compound & system & method & remark & result \\
\hline
rhombohedral CaPtF$_{6}$ (01$\bar{1}$2) on top of orthorhombic DyCl$_{3}$ (021) & - & r2SCAN+rVV10 with HSE06 band edges & 4f levels left out & valence offset (film less substrate) -1.26 eV; conduction offset (film less substrate) -1.40 eV \\
Sn in place of Ge at the interface of NiGe(010) on Ge(001) & 1.55×10¹⁴ per cm² & DFT-r2SCAN & the Fermi level reaches a band edge; an idealized interface; this method failed its lab check & shift of the electron barrier (doped less clean) -0.02 eV \\